Calculated properties

[HISS] α-B, (10-11) slab, 4.0 Å thick film: electron affinity = 5.01 eV
[r2SCAN+D3(BJ)] ZrTeSe4 (space group P2/m, monoclinic), free-standing 2D crystal, 2-layer slab: electron affinity = 4.70 eV
[PBEsol+D3(BJ)] CdAlAsSe (space group R3m, rhombohedral), (11-20) slab, 8.2 Å thick film: electron affinity = 4.01 eV
[SOGGA] titanium ruthenium oxide TiRuO3 (space group P21/m, monoclinic), (110) slab, 10.8 Å thick film: electron affinity = 4.32 eV
[PBEsol] AgAlO2 (space group I-42d), (110) surface, 5.2 Å film: electron affinity = 4.54 eV
[r2SCAN] pyrite NaO2, (110) slab, 7.7 Å thick film: electron affinity = 3.07 eV
[rev-vdW-DF2] GeSb2Te4 (space group Pbam, orthorhombic), free-standing 2D crystal, 1 monolayer: electron affinity = 4.03 eV
[HISS] ordered In0.8Ga0.2P0.2As0.8 (space group Cm, monoclinic), (010) slab, 4.2 Å thick film: electron affinity = 3.39 eV